{"compound": "reaction Mo(N(CH3)2)(NH2)* → Mo(HN(CH3)2)(NH)* on Mo/N-terminated β-Mo2N(001)", "method": "rev-vdW-DF2", "length of the breaking N-H bond in the transition state [Å]": 1.30, "d_TS(N-H), forming bond [Å]": 1.35, "absolute value of the transition-state imaginary frequency, frozen slab [cm⁻¹]": 1519, "net Bader charge on the adsorbate in the activated complex [e]": -0.20, "ZPVE correction to the forward barrier height [eV]": -0.15}
{"compound": "C₂H₂(ads) on Al-terminated CuAl₂(001), θ phase", "method": "detailed balance with unit sticking on rev-vdW-DF2", "remark": "this method missed its lab check on binding energies", "desorption rate constant at 200 °C, log10(k/s⁻¹)": -6.4, "desorption rate constant at 300 °C, log10(k/s⁻¹)": -2.4, "desorption rate constant at 400 °C, log10(k/s⁻¹)": 0.4}
{"compound": "GaAs (110) surface, otherwise clean", "system": "reaction Ga(CH3)2* → GaCH3* + CH3* (decomposition of an adsorbed fragment; the group's CH3 moves to a surface Ga atom that is bonded to its site, and its Ga atom bonds to a surface As atom that is two bonds from its site) at two bonded surface atoms (Ga-CH3 and As-Ga(CH3)2), cell cross-section 1.35 nm² parallel to the surface", "method": "transition-state theory on ωB97M-V//r²SCAN+rVV10", "remark": "r2SCAN+rVV10 missed its lab check on barriers; a lower path may exist", "common logarithm of the reaction rate constant over the barrier (s⁻¹) at T = 400 °C": 6.4, "common logarithm of the reaction rate constant over the barrier (s⁻¹) at T = 550 °C": 7.6, "common logarithm of the reaction rate constant over the barrier (s⁻¹) at T = 700 °C": 8.4}
{"compound": "the reaction Ru(dmbd)(CO)3* → Ru(CH3C(CH)C(CH2)CH3)(CO)3* + H* on Ru(0001) precovered with 7.5 NH per nm²", "system": "1.59 nm² cell, dmbd: 2,3-dimethylbutadiene", "method": "RPBE//rev-vdW-DF2", "remark": "the reactant is unbound in this method, so this means little", "forward barrier E_a,fwd, referenced to the adsorbed reactant [eV]": 0.88}
{"compound": "glassy MgSiO₃", "system": "reaction Si-O + HF → Si-F + H-O of one molecule with one Si-O bond, single site picked for low TS energy, d(Si–O) = 1.64 Å, attacked Si coordination 4 O, leaving O coordination 1 Si + 2 Mg, angles to the bond at that O = 125°, 141°", "method": "r²SCAN+rVV10", "remark": "this method missed its lab check on reaction energies; a learned potential made the glass; other bonds change too; the search is unsure in glasses with a metal; the molecule splits at another bond first", "E(product) − E(empty glass) − E(free molecule) [eV]": -1.09}
{"compound": "amorphous Al2O3 with 7.2 OH per nm²", "system": "reaction O-[C3H9Si]* + WCl5 → O-WCl4* + [C3H9Si]Cl at a full inhibitor layer of (dimethylamino)trimethylsilane (bound by SiMe3(NMe2) + H* → SiC3H9* + C2H7N; 2.7 per nm²), less one molecule per cell,, 1.11 nm² cell", "method": "HSE06-D3(BJ)//r²SCAN+rVV10", "remark": "not checked against measurements; one patch of a glass that a learned potential made; the slab has a lower form", "E_TS − E(separated reactants) [eV]": -0.21, "energy barrier with respect to the adsorbed state [eV]": 1.57, "reaction energy to the adsorbed products, relative to the separated reactants [eV]": -2.02, "energy of the separated products relative to the separated reactants [eV]": -1.48}
{"compound": "the gas-phase ion-pair formation e⁻ + SiOF → SiF⁺ + O⁻ + e⁻", "method": "r²SCAN-D4//ωB97X-D3(BJ)", "remark": "not checked against measurements", "thermodynamic energy threshold E_thr at 0 K [eV]": 11.97}
{"compound": "(111) surface of silicon with one H atop every top-layer Si atom", "system": "etch step (*Si)3SiH + HBr(g) → (*Si)2SiHBr + *SiH (HBr breaking the Si-Si back bond), simulation cell with a 1.15 nm² cross-section parallel to the surface", "method": "rev-vdW-DF2//r²SCAN+rVV10", "remark": "not checked against measurements", "adsorption energy before reaction (negative if bound) [eV]": -0.14, "reaction energy referenced to the separated reactants [eV]": 0.00}
{"compound": "gas-phase dissociation SnH3(OiPr)⁺ → SnH3⁺ + OiPr", "method": "ωB97M-V//ωB97X-D3(BJ)", "remark": "not checked against measurements", "E_diss at 0 K [eV]": 1.99}
{"compound": "Cu₂O(100) model of the Cu native oxide, with 5.6 bridging OH sites per nm²", "system": "reaction AcOH → OAc* + H* (by O-H scission; AcOH = acetic acid), cell footprint 1.43 nm²", "method": "rev-vdW-DF2//r²SCAN+rVV10", "remark": "not checked against measurements", "reaction energy to the adsorbed products, relative to the separated reactants [eV]": -0.37}
{"compound": "nitrogen substituting for oxygen in amorphous indium gallium zinc oxide (In:Ga:Zn = 1:1:2)", "system": "O site with d(O–Zn) = 1.97 Å and d(O–In) = 2.12, 2.17, 2.30 Å in the defect-free cell", "method": "HSE06 (relaxed in HSE06)", "remark": "a learned potential made the glass; not checked against measurements, and a related check on crystals missed; one site in one model", "donor ionization energy (+/0) [eV]": 0.85, "charge-state transition level (0/−) under the CBM [eV]": 1.14, "charge-state transition level (+/−) referenced to the VBM [eV]": 1.51, "charge-state transition level (+/0) referenced to the VBM [eV]": 1.66, "acceptor ionization energy (0/−) [eV]": 1.36}
{"compound": "aqueous conversion of [Nb(O2)2(OH)(H2O)3] (distorted dodecahedral, singlet, ligand bound by 4 O) to [Nb(HO2)(O2)(OH)2(H2O)] (pentagonal bipyramidal, singlet, ligand bound by 3 O and 1 OH, protonated at coordinated O)", "system": "balanced by liquid water; ligand, in any protonation state: peroxide", "method": "LC-ωPBE-D3(BJ)/SMD//B3LYP-D4 with no outer waters", "remark": "not checked against measurements", "standard Gibbs free energy change at 25 °C [kJ mol⁻¹]": -2.3}
{"compound": "reaction TaHCp2* → TaH(Cp)* + (Cp)* on Si-terminated TaSi2(10-12)", "method": "optB88-vdW//rev-vdW-DF2", "remark": "this method puts whole depositions too far uphill", "energy change of the surface reaction, each species adsorbed on its own [eV]": -0.87}
{"compound": "a-MoO₃ surface (4.1 OH nm⁻²) representing the native oxide of molybdenum", "system": "reaction O-[C6H11]* + MoO2Cl2 → O-MoO2Cl* + [C6H11]Cl at a full inhibitor layer of 3-hexyne (bound by hexyne + H* → C6H11*; 2.7 per nm²), less one molecule per cell,, cell footprint 1.46 nm²", "method": "r²SCAN+rVV10", "remark": "not checked against measurements; one patch of a glass that a learned potential made", "reaction energy to the adsorbed products, relative to the separated reactants [eV]": -0.30, "energy of the separated products relative to the separated reactants [eV]": 0.17}
{"compound": "capture of a free electron by vapor-phase Si(SH)₄ with dissociation to Si(SH)₃⁻ + SH", "method": "CCSD(T)//ωB97X-D3(BJ)", "remark": "not checked against measurements", "thermodynamic energy threshold E_thr at 0 K [eV]": 1.37}
{"compound": "clean amorphous InGaZnO₄ with adsorbed SiH₄", "system": "coverage 0.86 per nm², reacted: split into SiH3 (on O) and H (on Ga), 1 Si-H bond opened", "method": "RPBE-D3//r²SCAN+rVV10", "remark": "not checked against measurements; one small patch, and a learned potential made the glass; other products may be lower", "energy of reactive adsorption from the gas phase, negative for exothermic adsorption [eV]": -1.68}
{"compound": "the reaction BN* → B* + N* on Si-terminated CoSi2(111)", "method": "harmonic transition-state theory on optB88-vdW//rev-vdW-DF2", "remark": "the same calculation in rev-vdW-DF2 missed its lab check on barriers; the saddle has no imaginary mode on a rigid slab", "log₁₀ of the forward rate constant k_f (s⁻¹) at 200 °C": -7.7, "log₁₀ of the forward rate constant k_f (s⁻¹) at 300 °C": -4.1, "log₁₀ of the forward rate constant k_f (s⁻¹) at 400 °C": -1.6}
{"compound": "second transition state in the aqueous cleavage of the Si-O bond of Si(CH3)3-OSi(OH)3 (a cluster model of a silylated oxide or low-k film) by OH⁻ with N(CH3)4⁺", "system": "3 further explicit waters, etchant at 1 mol/L, its parts already together, associative path; at this point: Si-O breaks", "method": "B3LYP-D4/C-PCM", "Si–O(leaving group) distance [Å]": 2.383, "magnitude of the imaginary vibrational frequency [cm⁻¹]": 98}
{"compound": "gas-phase dissociation ZnEt(OMe)⁺ → Zn(OMe)⁺ + C2H5", "method": "ωB97M-V//ωB97X-D3(BJ)", "remark": "not checked against measurements", "E_diss at 0 K [eV]": 2.41}
{"compound": "amorphous SiO₂ with 4.1×10¹⁴ OH/cm²", "system": "RuO4 adsorbed on a full inhibitor layer of CF3COOH (bound by CF3COOH + OH* → C2O2F3* + H2O; 3.4 per nm²), less one molecule per cell,, 1.45 nm² surface unit cell, gas-phase pressure of 10 Pa", "method": "transition-state theory on ωB97M-V//r²SCAN+rVV10", "remark": "not checked against measurements; one patch of a glass that a learned potential made; the slab has a lower form; with estimated vibrations", "log₁₀ of the equilibrium fractional surface coverage of the undissociated molecule at 250 °C, reactions excluded": -7.6}
{"compound": "amorphous indium gallium zinc oxide with an atomic ratio of In:Ga:Zn = 3:2:1", "system": "In atom (neighbours O at 2.12, 2.16, 2.16 and 2.22 Å; H at 1.79 Å; nearest metal In at 3.23 Å; 1.79 Å from the defect) at an O vacancy holding one H (charge -1; as H on metal; the missing O was bonded to 2 In, 1 Ga and 1 Zn; nearest metals Ga at 2.1 Å, In at 2.1 Å, Zn at 2.4 Å, In at 2.5 Å and In at 3.6 Å)", "method": "DFT-r2SCAN", "remark": "not checked against measurements; a learned potential made the glass; metals trap two of the electrons, and in HSE06 such forms are almost never as stable as charge +1; includes a lasting rearrangement of the glass; without the cell's charged background, about 0.2 eV higher per unit of positive charge; with the core hole its sign may differ", "ΔE_B(In 1s, initial state) with respect to the pristine-film In average [eV]": -0.07, "defect-induced initial-state shift in the In 1s binding energy of the same atom [eV]": -0.42}
{"compound": "bilayer of a-HfO₂ on top of a-InGaZn₄O₇", "system": "O atom (bonded to 3 Hf at 2.05 to 2.43 Å; 4.3 Å into the amorphous HfO2 from the interface) in a stack", "method": "HSE06 ΔSCF", "remark": "atoms' shifts narrowly missed their lab check; one small model of the interface; includes this model's interface dipole", "O 1s XPS peak shift towards higher binding energy from the average position inside the amorphous InGaZn₄O₇ [eV]": -0.93}
{"compound": "gas-phase reaction Sn(tBu)(NMe2)3 → SnH(tBu)(NMe2)2 + MeN=CH2", "method": "r²SCAN-D4//PBE0-D3(BJ)", "remark": "not checked against measurements", "ΔrH(298 K) [kJ mol⁻¹]": 98.7}
{"compound": "Pd2Si", "space_group": "P-62m", "system": "free-standing 0.56 nm diameter [0001] nanowire, 6 atoms per repeat, as Pd4Si2, 300 K, current along the wire", "method": "DFT-r2SCAN", "remark": "not checked against measurements; partly reconstructed from the ideal cut", "G_ball [G₀]": 4.22, "G_ballistic/A [×10¹⁵ S/m²]": 1.35, "ballistic conductance per area normalized to the bulk value": 2.88, "conductivity normalised by its bulk value at the same constant τ": 4.20}